YbHg (110)/cubic ZnS (110) by r2SCAN+rVV10 with HSE06 band edges (remark: this method failed a lab check: a barrier's change between two metals on one substrate) => electron barrier 1.23 eV, hole barrier 2.17 eV
Mo2N (001)/BaCl2 (100) by r2SCAN+rVV10 with HSE06 band edges (remark: this method failed a lab check: a barrier's change between two metals on one substrate) => electron barrier 1.58 eV, hole barrier 4.67 eV
Sn(100) on SrO-ended SrTiO3(001) (cubic perovskite structure) by r2SCAN+rVV10 with HSE06 band edges => electron barrier 0.681 eV
Mg3NF3 (100)/SrS (100) by r2SCAN+rVV10 => work of separation 1.36 J/m², shortest distance across 2.44 Å, interface dipole -0.600 eV
Fm-3m Pb(110) on C2/m AlNbO4(001) by r2SCAN+rVV10 with HSE06 band edges (remark: this method failed a lab check: a barrier's change between two metals on one substrate) => electron barrier 0.389 eV, hole barrier 4.73 eV
YNiSb (110)/LiBr (110) stack by r2SCAN+rVV10 with HSE06 band edges => valence offset (film less substrate) 4.29 eV, conduction offset (film less substrate) -1.45 eV
cubic LaAlO3 (110)/ZrCoBi (110) by r2SCAN+rVV10 => work of separation 1.67 J/m², shortest distance across 1.91 Å, interface dipole -0.336 eV
Ag(001) on Y2O3(110) (bixbyite structure) by r2SCAN+rVV10 => spacing 2.37 Å
Si/SiGe (25% Ge) interface, coherently strained to (001)-oriented Si by HSE06+SOC => electron barrier from the first layer into the second 0.0768 eV, hole barrier from the first layer into the second -0.263 eV, computed first layer's gap 1.12 eV, computed second layer's gap 0.936 eV [expt.: the interface of Si with Si0.75Ge0.25: conduction band offset 20 meV, or 0.02 eV (Si0.75Ge0.25's edge is the higher, film, SiGe compressively strained on unstrained Si, type II, heavily doped, uncertainty at least 60 meV, X-ray photoelectron spectroscopy); the interface of Si0.75Ge0.25 with Si: valence band offset 0.13 eV (Si0.75Ge0.25's edge is the higher)]
TaO2 (110)/CaSO4 (010) by r2SCAN+rVV10 => shortest distance across 2.15 Å, interface dipole 1.07 eV
Ti4O5 (001)/LaCuOS (001) by r2SCAN+rVV10 => shortest distance across 2.09 Å, interface dipole -1.23 eV
Im-3m Ta(110) on Cm InGa3N4(010) [wurtzite (11-20)] by r2SCAN+rVV10 => shortest distance across 1.97 Å, interface dipole 0.684 eV
InGaAs (25% In)/GaAs interface, coherently strained to (001)-oriented In0.25Ga0.75As by HSE06+SOC => electron barrier from the first layer into the second 0.204 eV, hole barrier from the first layer into the second -0.0592 eV, computed first layer's gap 0.883 eV, computed second layer's gap 1.03 eV
AgAlSe2 (101)/LaOF (100) stack by r2SCAN+rVV10 with HSE06 band edges => valence offset (film less substrate) 1.34 eV, conduction offset (film less substrate) -2.74 eV
P63/mmc MoTe2(0001) on Fm-3m SrS(100) by r2SCAN+rVV10 with HSE06 band edges => valence offset (film less substrate) 0.277 eV, conduction offset (film less substrate) -1.93 eV
cubic GeTe (100)/BaCu2Se2 (100) stack, lattice match 2 by r2SCAN+rVV10 with HSE06 band edges => valence offset (film less substrate) 0.778 eV, conduction offset (film less substrate) -0.630 eV
MgF2 (101)/CdCN2 (01-12) by r2SCAN+rVV10 => work of separation 0.527 J/m², shortest distance across 2.23 Å, interface dipole 0.738 eV
TiAl (110)/Sr3Ti2O7 (001) by r2SCAN+rVV10 with HSE06 band edges (remark: this method failed a lab check: a barrier's change between two metals on one substrate) => electron barrier 0.0459 eV, hole barrier 3.41 eV
amorphous Ge0.9Si0.1O1.22N0.52 on GaN by r2SCAN with hybrid band edges (remark: a learned potential made the glass; this method failed a lab check: barrier for electrons) => electron barrier 0.754 eV
WC (10-10)/Co2FeSi (100) by r2SCAN+rVV10 => work of separation 5.95 J/m², shortest distance across 2.03 Å, contact potential 1.34 eV
InGaP2 (100) [zincblende (110)]/AlF3 (10-14) by r2SCAN+rVV10 => work of separation 0.676 J/m², shortest distance across 1.99 Å, interface dipole -1.74 eV
LaBO3 (011)/SnO2 (101) by r2SCAN+rVV10 => work of separation 1.16 J/m², shortest distance across 2.06 Å, interface dipole -2.67 eV
ordered Ba0.5Sr0.5Pb3 [R-3m] by r²SCAN => volume 33.2 Å³ per atom
MgO2H2 (0001)/Ga4GeO8 (201), lattice match 2 by r2SCAN+rVV10 => work of separation 0.434 J/m², shortest distance across 1.71 Å, interface dipole -2.26 eV
RuSb2 (110)/Si (110) stack by r2SCAN+rVV10 with HSE06 band edges => valence offset (film less substrate) -0.157 eV, conduction offset (film less substrate) -0.751 eV
a-Sr0.9Zr0.1O1.1 on top of 4H-SiC by r2SCAN with hybrid band edges (remark: a learned potential made the glass) => hole barrier 1.84 eV
Au (111)/Mg4Nb2O9 (0001) by r2SCAN+rVV10 => shortest distance across 2.82 Å, interface dipole 1.20 eV
fcc Co (110)/rhombohedral GeTe (11-20) by r2SCAN+rVV10 (remark: this method failed a lab check: work of separation) => work of separation 2.56 J/m²
Sb2Te3 on In2Se3-tet by HSE06 with r2SCAN's spin-orbit shift => computed lower sheet's gap 1.50 eV, computed upper sheet's gap 0.718 eV
BaAg2 (011)/CaTi2O4 (021) by r2SCAN+rVV10 => work of separation 1.68 J/m², shortest distance across 2.56 Å, contact potential -1.61 eV
BaO2 (001)/ZrGeTe4 (010) by r2SCAN+rVV10 => work of separation 0.212 J/m², shortest distance across 2.86 Å, interface dipole -0.322 eV
Nb (111)/KO (111) by r2SCAN+rVV10 (remark: this method failed a lab check: work of separation) => work of separation 2.16 J/m²